DFT results

1. Cd$_{5}$Hg$_{2}$Se$_{7}$ in R3m, No. 160: SevenNet-l3i5 (machine-learned potential) heat of formation -0.5 eV per atom